Within DFT (r2SCAN), a (100)-oriented Al11Cr4 surface (P-1, No. 2) (outermost layer half a plane of Al, subsurface Al and 2 Al) is found to have a surface energy γ of 1.43 J/m^2.